First-principles data

Formula  Space group  Case  Method  Remark  Result
aluminum arsenide  -  v_As–H_i pair, charge 0, C2v symmetry, local vibrational mode: the 2nd highest of 7, a bend or wag of H across its bonds to Al and Al  PBEsol at r2SCAN's lattice  the cell may be too small; may depend on the cell's size and k-points  ω_harm 651 1/cm
w-Zn0.67Mg0.33O with 4.17% Zr and 4.17% compensating vacancies on the cation sublattice  -  stress-free, one quasi-random Zn28Mg16Zr2O48 cell, uniform polarization reversal through the layered hexagonal structure  r2SCAN meta-GGA  the same calculation in r2SCAN+rVV10 missed its lab check; real films switch at far lower fields  E_c,int from the path's maximum slope, forward direction 6.3 MV/cm; backward-switching intrinsic E_c, from the steepest gradient of the energy–polarization path 7.0 MV/cm
PH3 adsorbed on a chlorinated α-Al2O3(0001) surface with 5.1 Cl per nm² in terminal sites and 5.1 OH per nm² in bridging sites  -  coverage 0.73 per nm², intact  r2SCAN+rVV10  not checked against measurements  binding energy to the surface (negative if bound) -0.43 eV
lead at the Σ5 (210)[001] symmetric tilt grain boundary in bcc molybdenum  -  substituting on the most compressed Mo site, one solute atom per 0.89 nm²  r2SCAN meta-GGA  this method missed its lab check  E_seg vs. substitutional solute in bulk Mo (E_seg < 0: segregation favored) -0.62 eV
Ruddlesden-Popper Sr4Ti3O10 with 1 La for Sr and 1 Na for Sr in 2 formula units  -  lowest arrangement found, stress-free, space group P1, the ideal Ruddlesden-Popper cell's axes a ≤ b  r2SCAN+rVV10  not checked against measurements; the Ruddlesden-Popper cell can't hold tilts that may lower it  lattice parameter a 3.874 Å; b-axis length 3.875 Å; lattice parameter c 28.146 Å; cell volume per formula unit 211.25 Å³; mean metal–anion–metal bridging angle between octahedra 170.4 °; largest departure of a unit-cell angle from 90° 0.1 °
cubic diamond (carbon)  -  Na_C center, charge -2, spin 1/2, about C3v symmetry, nucleus: C with 4 C at 1.54 to 1.56 Å, 3.83 Å from the atom with the most spin, mean of 3 alike  DD-PBE0 on HSE06 geometries  -  carbon-13 contact hyperfine coupling 7.11 MHz; b(¹³C) (where A∥ = a + 2b) 0.56 MHz; Voronoi spin population of the atom 0.003 electrons
non-crystalline In–Ga–Zn oxide with [In]:[Ga]:[Zn] = 3:1:1  -  H atom (of a hydroxyl; nearest O at 0.972 and 2.32 Å; its O has In at 2.21 Å (which has 6 O), In at 2.23 Å (6 O), In at 2.29 Å (6 O)) at interstitial H (charge +1; as a hydroxyl; nearest metals In at 2.6 Å, In at 2.6 Å, In at 2.6 Å, Ga at 2.7 Å and In at 2.8 Å)  HSE06 on r2SCAN geometries  such values missed their lab check, which had only other elements; a learned potential made the glass; includes a lasting rearrangement of the glass  ²H quadrupole coupling constant C_Q 0.282 MHz; quadrupolar asymmetry 0.04
tetragonal hafnium silicate  I41/amd, no. 141  Si_Hf–v_Hf pair, charge -1, spin 1/2, about C1 symmetry, nucleus: Hf with 8 O at 2.10 to 2.26 Å, 4.55 Å from the atom with the most spin  r2SCAN on HSE06 geometries  -  Voronoi spin population of the atom -0.001 electrons